DFT results

DFT (r2SCAN) gives ZnAgPt2 (space group R-3m) an average QTAIM atomic volume of Pt of 17.6 Å3, an average QTAIM atomic volume of Ag of 15.3 Å3 and an average QTAIM atomic volume of Zn of 10.5 Å3.

DFT (r2SCAN) predicts that TaMo2Cr (space group F-43m) has an average QTAIM atomic volume of Ta of 15.2 Å3, an average QTAIM atomic volume of Mo of 16.4 Å3 and an average QTAIM atomic volume of Cr of 12.4 Å3.

r²SCAN+rVV10 predicts that C9H20LiN3O2S (space group P-1) has an average QTAIM atomic volume of Li of 3.2 Å3, an average QTAIM atomic volume of C of 9.4 Å3, an average QTAIM atomic volume of O of 18.7 Å3, an average QTAIM atomic volume of N of 15.1 Å3, an average QTAIM atomic volume of H of 6.9 Å3 and an average QTAIM atomic volume of S of 6.9 Å3.

DFT (r2SCAN) predicts that Ti3CTe (space group Cmcm) has an average QTAIM atomic volume of Ti of 11.3 Å3, an average QTAIM atomic volume of C of 14.3 Å3 and an average QTAIM atomic volume of Te of 28.7 Å3.

DFT (r2SCAN) predicts that MgY3 (space group Immm) has an average QTAIM atomic volume of Y of 27.3 Å3 and an average QTAIM atomic volume of Mg of 35.1 Å3.

r²SCAN+U predicts that Fe8Ba8O21 (space group P1) has an average QTAIM atomic volume of Ba of 22.3 Å3, an average QTAIM atomic volume of Fe of 8.7 Å3 and an average QTAIM atomic volume of O of 13.5 Å3.

r²SCAN+rVV10 predicts that Rb2NaPbCl5 (space group Cmc21) has an average QTAIM atomic volume of Rb of 27.6 Å3, an average QTAIM atomic volume of Na of 9.8 Å3, an average QTAIM atomic volume of Pb of 24.7 Å3 and an average QTAIM atomic volume of Cl of 35.7 Å3.

DFT (r2SCAN) gives RhNi2Mn (space group I-4m2) an average QTAIM atomic volume of Mn of 10.0 Å3, an average QTAIM atomic volume of Ni of 11.3 Å3 and an average QTAIM atomic volume of Rh of 15.6 Å3.

r²SCAN+rVV10 gives EuYAuTe3 (space group Cmcm) an average QTAIM atomic volume of Eu of 21.9 Å3, an average QTAIM atomic volume of Y of 16.1 Å3, an average QTAIM atomic volume of Au of 25.4 Å3 and an average QTAIM atomic volume of Te of 37.7 Å3.

DFT (r2SCAN) predicts that Bi2Ca4O9 (space group P-3c1) has an average QTAIM atomic volume of Ca of 12.0 Å3, an average QTAIM atomic volume of Bi of 13.6 Å3 and an average QTAIM atomic volume of O of 15.7 Å3.

DFT (r2SCAN) gives Al2CoFe (space group P4/mmm) an average QTAIM atomic volume of Fe of 17.2 Å3, an average QTAIM atomic volume of Co of 18.5 Å3 and an average QTAIM atomic volume of Al of 6.0 Å3.

r²SCAN+rVV10 predicts that CeRb2P2S7 (space group C2) has an average QTAIM atomic volume of Rb of 27.6 Å3, an average QTAIM atomic volume of Ce of 20.3 Å3, an average QTAIM atomic volume of P of 10.2 Å3 and an average QTAIM atomic volume of S of 31.4 Å3.

DFT (r2SCAN) gives AlGa6Zr (space group Cmmm) an average QTAIM atomic volume of Zr of 15.4 Å3, an average QTAIM atomic volume of Ga of 18.6 Å3 and an average QTAIM atomic volume of Al of 13.7 Å3.

DFT (r2SCAN) gives W2Pd3Pt4 (space group C2/m) an average QTAIM atomic volume of W of 13.1 Å3, an average QTAIM atomic volume of Pd of 14.2 Å3 and an average QTAIM atomic volume of Pt of 16.6 Å3.

r²SCAN+rVV10 gives CoRb5O2Se (space group P4/mmm) an average QTAIM atomic volume of Rb of 29.4 Å3, an average QTAIM atomic volume of Co of 32.4 Å3, an average QTAIM atomic volume of O of 16.8 Å3 and an average QTAIM atomic volume of Se of 53.0 Å3.

r²SCAN+rVV10 gives C12H13ClN2O (space group Pmn21) an average QTAIM atomic volume of C of 10.2 Å3, an average QTAIM atomic volume of H of 6.0 Å3, an average QTAIM atomic volume of O of 17.5 Å3, an average QTAIM atomic volume of N of 12.5 Å3 and an average QTAIM atomic volume of Cl of 34.4 Å3.